First-principles data

N dangling bond bonded to three Al in the Al$_2$O$_3$/Al$_{0.25}$Ga$_{0.75}$N(0001) interfacial region, 1.1 Å into the Al0.25Ga0.75N from interface 2, the N face, (000-1), of Al0.25Ga0.75N against Al2O3, total charge 0, reaction: N• + H2 → N-H + H
functional: HSE06
remark: one path at one site in one model; the start was held apart, and is no minimum; the H2 is bound to the site; the released atom ends up bonded, not free; not checked against measurements
reaction energy (final less initial state): -0.75 eV

an N dangling bond (backed by two Si and one Ga) near the interface of Si3N4 on the polar faces of GaN, 1.3 Å into the amorphous Si3N4 from interface 1, the Ga face, (0001), of GaN against Si3N4, total charge +1, reaction: N-H + H on an anion → bare N + H2
functional: HISS
remark: one path at one site in one model; the bonds that change differ from those named; the end is hardly a minimum; a lower spin state wasn't relaxed; not checked against measurements
reaction energy (final less initial state): 5.92 eV

a Si dangling bond (backed by two N and one O) near the interface of Si4O5N2 on Si(001), 4.1 Å into the amorphous Si4O5N2 from interface 1, total charge 0, reaction: Si-H → bare Si + H on a nearby anion
functional: HISS
remark: one path at one site in one model; an end point may not be fully relaxed; the path dips below its start; not checked against measurements
reaction energy (final less initial state): 0.41 eV

intact Si–Si bond close to the SiO$_2$/Si(001) interface, 0.2 Å into the amorphous SiO2 from interface 2, total charge 0, reaction: Si-Si + HCl → Si-Cl + H-Si
functional: RPBE
remark: one path at one site in one model; an end point may not be fully relaxed; the path dips below its end; not checked against measurements
reaction energy (final less initial state): 1.85 eV

regular Al-O bond near the interface of Al2O3 on cation-terminated In0.5Ga0.5As(001), 1.3 Å into the amorphous Al2O3 from interface 1, the upper cation-terminated (001) face of In0.5Ga0.5As against Al2O3, total charge 0, reaction: among the atoms of Al-O + H2, a step that breaks Ga-O, O-Al, O-Al and H-H and forms Ga-H, In-O and O-H
functional: RPBE
remark: one path at one site in one model; the start differs between HSE06 and r2SCAN; not checked against measurements
reaction energy (final less initial state): 0.77 eV

O vacancy near the interface of SiO$_2$ on the (0001) and (000-1) faces of 4H-SiC, 3.1 Å into the amorphous SiO2 from interface 1, the Si face, (0001), of 4H-SiC against SiO2, total charge 0, reaction: Si-Si + H2O → Si-OH + H-Si
functional: RPBE
remark: one path at one site in one model; not checked against measurements
reaction energy (final less initial state): -0.60 eV

Ga dangling bond back-bonded to three N atoms near the interface of Si$_3$N$_4$ on the polar faces of Al$_{0.25}$Ga$_{0.75}$N, 0.6 Å into the Al0.25Ga0.75N from interface 1, the metal face, (0001), of Al0.25Ga0.75N against Si3N4, total charge 0, reaction: among the atoms of Ga• + HF, a step that breaks Al-H and N-H and forms H-H
functional: HISS
remark: one path at one site in one model; a carrier stays in the bands, so the reacting atoms have another charge; not checked against measurements
reaction energy (final less initial state): 0.95 eV

vacant O site near the boundary between non-crystalline SiO$_2$ and non-crystalline InGaZnO$_4$ (model 2), 5.3 Å into the amorphous SiO2 from interface 2, total charge +1, reaction: among the atoms of Si-H-Si, a step that breaks O-Si and Si-H and forms Si-Si and O-H
functional: r²SCAN
remark: one path at one site in one model; an end point may not be fully relaxed; may include a change elsewhere in the stack; the path dips below its start; the products have a lower arrangement; not checked against measurements
reaction energy (final less initial state): 1.38 eV

silicon dangling bond back-bonded to one silicon and two germanium atoms near the interface of HfO$_2$/SiO$_2$ on Si$_{0.75}$Ge$_{0.25}$(001) biaxially strained to match silicon, 0.6 Å into the Si0.75Ge0.25 from interface 4, the lower (001) face of Si0.75Ge0.25 against SiO2, total charge 0, reaction: Si• + HF → Si-F + H
functional: LC-ωPBE
remark: one path at one site in one model; the released atom ends up bonded, not free; not checked against measurements
reaction energy (final less initial state): 0.10 eV

near-interface regular Hf–O bond, a-HfO$_2$ on a-SiO$_2$, 2.1 Å into the amorphous HfO2 from interface 1, total charge 0, reaction: among the atoms of Hf-O + H2O, a step that breaks Hf-O, Hf-O, Hf-O and O-H and forms Hf-O, Hf-O, Hf-O, Hf-O, Hf-O and O-H
functional: r²SCAN
remark: one path at one site in one model; not checked against measurements
reaction energy (final less initial state): 1.46 eV

a regular Zn-O bond near the interface of amorphous HfO2 on amorphous InGaZn4O7, 0.2 Å into the amorphous HfO2 from interface 1, total charge 0, reaction: among the atoms of Zn-O + HF, a step that breaks Zn-O, Zn-O, Hf-O, Hf-F, Hf-O, Hf-O, Hf-F, Hf-O and O-H and forms Ga-O, Hf-O, Hf-O, Hf-O, Hf-F, Hf-F and O-H
functional: HSE06
remark: one path at one site in one model; not checked against measurements
reaction energy (final less initial state): 0.37 eV

O vacancy close to the o-Hf$_{0.5}$Zr$_{0.5}$O$_2$(100)/a-SiO$_2$ heterointerface, 5.0 Å into the amorphous SiO2 from interface 1, total charge 0, reaction: Si-Si + H2O → Si-OH + H-Si
functional: HISS
remark: one path at one site in one model; may include a change elsewhere in the stack; the products have a lower arrangement; the start differs between HSE06 and r2SCAN; not checked against measurements
reaction energy (final less initial state): -1.10 eV

O vacancy near the interface between monoclinic ZrO$_2$(001) and amorphous SiO$_2$, ZrO$_2$ on top, 0.2 Å into the monoclinic ZrO2 from interface 1, total charge +1, reaction: H in the O vacancy → the vacancy + H on a nearby anion
functional: r²SCAN
remark: one path at one site in one model; not checked against measurements
reaction energy (final less initial state): 1.83 eV

near-interface regular In–O bond, a-Al$_2$O$_3$ on a-In$_3$GaZn$_2$O$_8$, 1.7 Å into the amorphous In3GaZn2O8 from interface 1, total charge 0, reaction: among the atoms of In-O + HF, a step that breaks In-O, Zn-O, O-Al and O-H and forms Ga-F, In-O, In-O and O-H
functional: r²SCAN
remark: one path at one site in one model; not checked against measurements
reaction energy (final less initial state): -0.91 eV

a Ge dangling bond (backed by three Ge) near the interface of HfO2 on Ge(001), 0.7 Å into the Ge from interface 2, the lower (001) face of Ge against HfO2, total charge 0, reaction: Ge• + H2 → Ge-H + H
functional: r²SCAN+rVV10
remark: one path at one site in one model; the released atom ends up bonded, not free; an end point may not be fully relaxed; the path dips below its end; not checked against measurements
reaction energy (final less initial state): 0.32 eV

near-interface regular Al–O bond, a-Al$_2$O$_3$ on a-InGaZn$_4$O$_7$, 1.3 Å into the amorphous Al2O3 from interface 2, total charge 0, reaction: Al-O + H2 → Al-H + H-O
functional: r²SCAN
remark: one path at one site in one model; not checked against measurements
reaction energy (final less initial state): 2.03 eV

N dangling bond bonded to three Ga in the Al$_2$O$_3$/GaN(0001) interfacial region, 1.1 Å into the GaN from interface 2, the N face, (000-1), of GaN against Al2O3, total charge +1, reaction: among the atoms of N-H + H on an anion, a step that breaks N-H and O-H and forms N-H, Al-O and O-H
functional: r²SCAN
remark: one path at one site in one model; the reactants have a lower arrangement; not checked against measurements
reaction energy (final less initial state): -0.92 eV

an O vacancy near the interface of amorphous HfO2 on amorphous InGaZnO4, 2.6 Å into the amorphous InGaZnO4 from interface 2, total charge +2, reaction: H in the O vacancy + H on a nearby anion → the vacancy + H2
functional: HSE06
remark: one path at one site in one model; the end was held apart, and is no minimum; the H2 is bound to the site; not checked against measurements
reaction energy (final less initial state): 1.70 eV

near-interface regular In–O bond, a-Al$_2$O$_3$ on a-InGaZnO$_4$, 2.0 Å into the amorphous InGaZnO4 from interface 1, total charge 0, reaction: In-O + NH3 → In-NH2 + H-O
functional: HISS
remark: one path at one site in one model; the bonds that change differ from those named; an end point may not be fully relaxed; the path dips below its end; not checked against measurements
reaction energy (final less initial state): 0.41 eV

normal Si–Si bond in the vicinity of the Si$_{0.5}$Ge$_{0.5}$(001)/SiO$_2$ interface (Si$_{0.5}$Ge$_{0.5}$ at the in-plane lattice constant of Si), 1.6 Å into the Si0.5Ge0.5 from interface 1, total charge 0, reaction: among the atoms of Si-Si + H2O, a step that breaks Si-Si and O-H and forms Si-O, Si-H and Si-O
functional: HISS
remark: one path at one site in one model; not checked against measurements
reaction energy (final less initial state): 0.34 eV

threefold-coordinated Si atom bonded to two O and one Si near the interface of SiO$_2$ on Si$_{0.75}$Ge$_{0.25}$(110) strained to the in-plane lattice constant of Si, 1.4 Å into the amorphous SiO2 from interface 1, total charge 0, reaction: Si-H → H in one of that atom's back bonds
functional: HSE06
remark: one path at one site in one model; the bonds that change differ from those named; this method missed its lab check
reaction energy (final less initial state): 1.75 eV

Si DB with three Si nearest neighbours near the interface of Si(001)/SiO$_2$/HfO$_2$, 0.6 Å into the Si from interface 4, the lower (001) face of Si against SiO2, total charge 0, reaction: Si• + H2 → Si-H + H
functional: HSE06
remark: one path at one site in one model; the released atom ends up bonded, not free; an end point may not be fully relaxed; the path dips below its end; this method missed its lab check
reaction energy (final less initial state): 0.34 eV

near-interface regular Ga–O bond, a-HfO$_2$ on a-InGa$_3$Zn$_2$O$_8$, 2.2 Å into the amorphous InGa3Zn2O8 from interface 1, total charge 0, reaction: Ga-O + HF → Ga-F + H-O
functional: RPBE
remark: one path at one site in one model; the bonds that change differ from those named; an end point may not be fully relaxed; the path dips below its start; the path dips below its end; the products have a lower arrangement; not checked against measurements
reaction energy (final less initial state): 0.40 eV

Ge dangling bond back-bonded to three Ge atoms near the GeO$_2$/Ge(001) interface, 1.5 Å into the Ge from interface 2, total charge 0, reaction: Ge• + H2O → Ge-OH + H
functional: LC-ωPBE
remark: one path at one site in one model; the released atom ends up bonded, not free; an end point may not be fully relaxed; the path dips below its end; not checked against measurements
reaction energy (final less initial state): 0.83 eV

an N vacancy near the interface of Si2N2O on Si(001), 1.4 Å into the amorphous Si2N2O from interface 1, total charge +1, reaction: among the atoms of the N vacancy + H2, a step that breaks N-Si, Si-Si and H-H and forms Si-H and Si-H
functional: HISS
remark: one path at one site in one model; not checked against measurements
reaction energy (final less initial state): -0.22 eV

O vacancy near the interface of amorphous Al$_2$O$_3$ on the (001) surface of bixbyite In$_2$O$_3$, 1.1 Å into the amorphous Al2O3 from interface 2, total charge +1, reaction: H in the O vacancy → the vacancy + H on a nearby anion
functional: r²SCAN
remark: one path at one site in one model; an end point may not be fully relaxed; the products have a lower arrangement; not checked against measurements
reaction energy (final less initial state): 0.84 eV

near-interface Si dangling bond with three C back-bonds at Al$_2$O$_3$/4H-SiC(0001), 0.9 Å into the 4H-SiC from interface 1, the Si face, (0001), of 4H-SiC against Al2O3, total charge 0, reaction: Si• + H2 → Si-H + H
functional: r²SCAN+rVV10
remark: one path at one site in one model; the end was held apart, and is no minimum; the H2 is bound to the site; the same calculation in HSE06 missed its lab check
reaction energy (final less initial state): 0.23 eV

As dangling bond (backed by two Ga and one As) near the interface of Al2O3 on As-terminated GaAs(001), 1.2 Å into the GaAs from interface 1, the upper As-terminated (001) face of GaAs against Al2O3, total charge 0, reaction: As• + H2 → As-H + H
functional: RPBE
remark: one path at one site in one model; the released atom ends up bonded, not free; not checked against measurements
reaction energy (final less initial state): 0.48 eV

an O vacancy near the interface of amorphous HfO2 on amorphous In2O3, 1.0 Å into the amorphous HfO2 from interface 1, total charge +2, reaction: among the atoms of H in the O vacancy + H on a nearby anion, a step that breaks In-H, Hf-H and O-H and forms In-H, Hf-H and O-H
functional: r²SCAN
remark: one path at one site in one model; not checked against measurements
reaction energy (final less initial state): 0.00 eV

dangling bond on a silicon atom with two Si and one O nearest neighbors, in the vicinity of the HfO$_2$/Si(001) interface, 0.4 Å into the Si from interface 1, the upper (001) face of Si against HfO2, total charge 0, reaction: Si• + H2O → Si-OH + H
functional: HSE06
remark: one path at one site in one model; the released atom ends up bonded, not free; an end point may not be fully relaxed; the path dips below its start; not checked against measurements
reaction energy (final less initial state): -0.29 eV